Simulation summary

Within r²SCAN+U, Ba2In2O5 in Pbam is found to have a ΔE<sub>f</sub> of -2.38 eV/atom.